Computed values

| crystal | symmetry | system | method | remark | result |
|---|---|---|---|---|---|
| TlNaTeBr<sub>4</sub>Cl<sub>2</sub> | C2, No. 5 | - | DFT (LDA) | doubtful: it relaxed to a cell whose proportions differ from the given one's by over 8% | hole eff. mass (directional harmonic avg.) 1.325 m_0 |
| BaLaIr<sub>2</sub>Ge<sub>6</sub> | Amm2, No. 38 | - | optPBE-vdW | - | V/N 21.3 A^3/atom |
| La2Pd2O5 | P42/m | +1.5% shear strain between [001] and [110] | CHGNet 0.3.0 (machine-learned potential) | - | strain energy 0.115 meV atom⁻¹; τ 0.198 GPa |
| MgCd<sub>2</sub>STe<sub>2</sub> | P3m1, No. 156 | - | DFT-r2SCAN | - | conduction-band effective mass 0.15 m_0 |
| LiZrCu<sub>4</sub> | F-43m, No. 216 | - | DFT-HSE06 | - | E<sub>form</sub> -0.05 eV/atom |
| Ti<sub>3</sub>C<sub>2</sub>N | P-3m1, No. 164 | +0.8% uniaxial strain along [1-100] | DFT-r2SCAN | - | cell length a 3.053 Å; unit-cell edge length c 7.440 Å; density ρ 5.047 g/cm3; nearest-neighbor distance averaged over all atoms 2.134 Å; distance from nitrogen to the closest atom in its first coordination shell 2.160 Å; first-shell N bond distance (max.) 2.175 Å |
| α-BaHfP<sub>2</sub>O<sub>8</sub> | - | -0.75% uniaxial strain along [001] | DFT-PBEsol | - | V/N 14.8 A^3/atom |
| TaNbAsN | Pc, No. 7 | - | DFT-PBEsol | - | E<sub>form</sub> -0.63 eV/atom |
| MgTiPtIr | F-43m, No. 216 | - | DFT-PBEsol | without LO-TO splitting | highest optical phonon frequency at Γ 329 1/cm |
| Sr2Zn2In2Cd3Ga | C2 | - | PET-OMat-S (machine-learned potential) | - | minimum optical phonon frequency ω<sub>min</sub> at the Γ point (imaginary modes negative) 38.89 1/cm |
| Cd<sub>3</sub>ZnTe<sub>4</sub> | Pmm2, No. 25 | - | DFT-r2SCAN | - | hole eff. mass (directional harmonic avg.) 0.226 m_0; maximum phonon frequency at Γ (simulation cell) 169.4 1/cm |
| LiZrPtIn | F-43m, No. 216 | - | MACE-MPA-0 (machine-learned potential) | - | minimum optical phonon frequency ω<sub>min</sub> at the Γ point (imaginary modes negative) 135.7 1/cm |
| Fe<sub>2</sub>Mn<sub>3</sub>Ni | C2/m, No. 12 | - | PET-OMat-S (machine-learned potential) | not the ground state | minimum optical phonon frequency ω<sub>min</sub> at the Γ point (imaginary modes negative) 159.1 1/cm |
| TiZn<sub>3</sub>Ga<sub>3</sub> | R-3m, No. 166 | - | DFT-PBEsol | - | density of states within about 0.2 eV of the Fermi energy 0.315 states/eV per atom |
| MgHgZnSe<sub>3</sub> | Cm, No. 8 | - | HISS | - | calculated bandgap energy 2.11 eV |
| Ta<sub>2</sub>TiFe<sub>3</sub>Co<sub>3</sub>Si<sub>3</sub> | Imm2, No. 44 | - | DFT-PBEsol | - | mixing enthalpy with respect to F-43m TiFeCoSi and F-43m TaFeCoSi 1.763 meV atom⁻¹; Hill-averaged Poisson ratio 0.347; longitudinal sound velocity v<sub>l</sub> (polycrystalline) 6.074 km s⁻¹; polycrystalline transverse sound velocity 2.939 km s⁻¹; Debye temperature from elastic constants 430.4 K |
| Y<sub>3</sub>ScS<sub>8</sub> | P1, No. 1 | - | DFT-PBEsol | - | longitudinal sound velocity v<sub>l</sub> (polycrystalline) 5.726 km s⁻¹; polycrystalline transverse sound velocity 2.927 km s⁻¹; Debye temperature from elastic constants 351.9 K |
| GaAl<sub>5</sub>N<sub>5</sub>As | R3, No. 146 | - | PET-OMAD-S (machine-learned potential) | - | K<sub>0</sub> 156 GPa |
| Hf6PtAl2 | P-62m | at 8 GPa | DFT-PBEsol | - | minimum optical phonon frequency ω<sub>min</sub> at the Γ point (imaginary modes negative) 85.19 1/cm |
| ZnSiPSb | Cc, No. 9 | +0.75% biaxial strain in the (001) plane | DFT-r2SCAN | - | V/N 23.0 A^3/atom |
| Al<sub>2</sub>PAs | R3m, No. 160 | - | GFN1-xTB (tight binding) | - | minimum optical phonon frequency ω<sub>min</sub> at the Γ point (imaginary modes negative) 66.73 1/cm |
| AlVO4 | F-43m | +1% biaxial strain in the (001) plane | DFT-PBEsol | - | minimum optical phonon frequency ω<sub>min</sub> at the Γ point (imaginary modes negative) 34.23 1/cm |
| CdHg<sub>2</sub>S<sub>2</sub>Se | C2, No. 5 | - | GLLB-SC | - | hole eff. mass (directional harmonic avg.) 0.928 m_0 |
| In<sub>4</sub>Al<sub>2</sub>N<sub>3</sub>P<sub>3</sub> | C222, No. 21 | on the lattice of Ga4Al2N3P3 | DFT-r2SCAN | - | nearest-neighbor distance averaged over all atoms 2.052 Å; average of the 4 shortest interatomic distances from the In site 2.225 Å |